Computed values

A (010) slab of orthorhombic ZrPt<sub>6</sub>Zn<sub>5</sub> in Cmmm (6.0 Å thick) was studied in HISS, where its calculated E<sub>gap</sub> equals 0.0 eV.
A neutral Mg vacancy in rhombohedral Sr<sub>3</sub>MgAl<sub>8</sub> in R3m (periodic cell with 48 atoms) was studied in HSE, where its density of electronic states g(E) within roughly 0.4 eV on either side of the Fermi level equals 0.450 states/eV per atom.
Within r²SCAN, the (100) surface of Ru2Ir3Co2 in C2/m (8.7 Å film) is found to have a workfunction of 4.8 eV.
A thin film exposing the (100) face of SrPt<sub>2</sub>ZnGe (~9 Å thick, indexed on the ordered crystal's axes, outermost Pt replaced by Pd) was studied in GGA-PBEsol, where its avg. NN distance r<sub>NN</sub> equals 2.613 angstrom, its thickness t measured between outermost atomic centres equals 6.620 angstrom and its nearest-neighbor distance between a substituted site and the rest of the film equals 2.427 angstrom.
The neutral F interstitial in orthorhombic WTi<sub>3</sub>O<sub>8</sub> in Pmm2 (periodic cell with 24 atoms) was studied in HISS, where its net spin magnetic moment per cell equals 3 μ_B and its maximum atom-resolved spin moment equals 0.612 μ_B.
Within r2SCAN+D3(BJ), a (110) slab of monoclinic K<sub>2</sub>SCl<sub>6</sub> in C2/m (11.1 Å thick) (remark: doubtful: it includes the strain energy of another functional's geometry) is found to have a surface energy γ of 0.2 J/m².
PdAgSn2 in P-3m1 was studied in r²SCAN, where its unit-cell parameter a equals 4.200 angstrom, its c equals 5.639 angstrom, its mass density equals 8.708 g/cc, its avg. NN distance r<sub>NN</sub> equals 2.755 angstrom and its smallest interatomic separation equals 2.733 angstrom.
A (001) slab of orthorhombic TaNb<sub>11</sub> in Immm (4.9 Å thick) was studied in MACE-MPA-0 (machine-learned potential), where its surface energy γ equals 2.3 J/m².
Within r²SCAN, a neutral Si vacancy (next to 1 Ge and 3 Sn) in Si4GeSn3 in R3 (32-atom cell) is found to have a density of electronic states g(E) within roughly 0.4 eV on either side of the Fermi level of 0.265 states/eV per atom.
A (110) slab of tetragonal Pb<sub>4</sub>GeTe<sub>5</sub> in I4 (14.2 Å thick) was studied in GGA-PBEsol, where its electron affinity (EA) equals 3.5 eV.
Within HSE, a (110) slab of B2 GdAl in Pm-3m (5.1 Å thick) is found to have a calculated E<sub>gap</sub> of 0.0 eV.
An atomically thin sheet of monoclinic GaBNP in C2/m (1L nanosheet) was studied in r2SCAN+D3(BJ), where its ΔE<sub>f</sub> equals -0.3 eV atom⁻¹.
A (111) slab of cubic Cu<sub>2</sub>P in Fm-3m (9.4 Å thick) was studied in r²SCAN, where its avg. NN distance r<sub>NN</sub> equals 2.307 angstrom, its film thickness measured between the outermost atomic centers equals 7.042 angstrom and its smallest interatomic separation equals 2.246 angstrom.
A (11-20) slab of hexagonal ScZrSnC in P6<sub>3</sub>mc (6.7 Å thick) was studied in PET-OMAD-S (machine-learned potential), where its surface energy γ equals 1.8 J/m².
Si3CSn2 in Cm was studied in HSE, where its density of electronic states g(E) within roughly 0.2 eV on either side of the Fermi level equals 0.018 states/eV per atom.
trigonal ZrW<sub>2</sub>Te<sub>6</sub> in P-31m was studied in HSE, where its density of electronic states g(E) within roughly 0.4 eV on either side of the Fermi level equals 0.360 states/eV per atom.
A (11-20) slab of rhombohedral Ti<sub>3</sub>MoC<sub>3</sub>N in R3m (7.6 Å thick) was studied in r²SCAN, where its surface energy γ equals 3.3 J/m².
The (101) surface of V5RhPt4 in P4/mmm (10.6 Å film) was studied in r2SCAN+SOC, where its density of electronic states g(E) within roughly 0.2 eV on either side of the Fermi level equals 0.926 states/eV per atom.
Ag2HgSiSeTe3 in Cm was studied in HSE, where its unit-cell parameter a equals 8.812 angstrom, its cell length b equals 8.778 angstrom, its c equals 7.596 angstrom, its mass density equals 6.227 g/cc, its avg. NN distance r<sub>NN</sub> equals 2.532 angstrom and its mean separation ⟨d⟩ between mercury and its 4 closest neighbors equals 2.871 angstrom.
TiAlN in I-4m2 was studied in HSE, where its density of electronic states g(E) within roughly 0.4 eV on either side of the Fermi level equals 0.379 states/eV per atom.
Within GGA-PBEsol, a neutral H interstitial in CsB3H8 in Cmcm (72-atom cell) is found to have a calculated largest gap near E<sub>F</sub> of 2.835 eV and a calculated HOMO-LUMO energy gap ΔE<sub>HL</sub> of 0.700 eV.
A P substitutional on N in epsilon-nickel nitride (16.7% P doping) was studied in GGA-PBEsol, where its density of electronic states g(E) within roughly 0.4 eV on either side of the Fermi level equals 0.688 states/eV per atom.
Within PET-MAD-S 1.6 (machine-learned potential), a (0001) slab of hexagonal Mg<sub>2</sub>PtSn in P6<sub>3</sub>/mmc (16.9 Å thick) is found to have a surface energy γ of 1.1 J/m².
A neutral O vacancy (next to 1 Cr, 4 Mg and 1 Ni) in tetragonal Mg<sub>6</sub>CrNiO<sub>8</sub> in P4/mmm (relative to the pure elements, supercell of 32 atoms) was studied in GGA-PBEsol, where its formation enthalpy equals 5.3 eV.
Within r²SCAN, an As substitutional on N (site 1 of 2) in beta-dichromium nitride in P-31m (16.7% As doping) is found to have an average of the 6 shortest interatomic distances from the doping site of 2.436 angstrom and a ΔV/V (per-atom volumes) of 6.403 %.
Within BEEF-vdW, an atomically thin sheet of 1T-palladium diselenide (1L nanosheet) is found to have an ionisation energy of 5.7 eV.
A neutral Cl self-interstitial in orthorhombic W<sub>6</sub>PCl<sub>17</sub> in Imm2 (relative to the pure elements, supercell of 24 atoms) was studied in rVV10, where its formation enthalpy equals 1.3 eV.
Within HSE, a (100) slab of tetragonal SrMgAg<sub>5</sub> in I-4m2 (10.8 Å thick) is found to have a calculated E<sub>gap</sub> of 0.0 eV.
Within GGA-PBEsol, a (100) slab of tetragonal TiNi<sub>4</sub>Cu<sub>3</sub> in I4/mmm (9.1 Å thick) is found to have a workfunction of 4.6 eV.
tetragonal Ir<sub>3</sub>Rh<sub>5</sub> in P4/mmm was studied in GGA-PBEsol, where its bulk modulus K equals 328 GPa.
A (100) slab of tetragonal Mg<sub>4</sub>LaIr<sub>2</sub> in P4<sub>2</sub>/mnm (12.6 Å thick) was studied in GGA-PBEsol, where its workfunction equals 3.8 eV.
Within r²SCAN, a neutral Ga vacancy (site 1 of 6) in triclinic InGa<sub>6</sub>Sb<sub>7</sub> in P1 (periodic cell with 28 atoms) is found to have an average outward displacement of the defect's nearest neighbors of -0.271 angstrom and a maximum change in position of a host atom of 0.310 angstrom.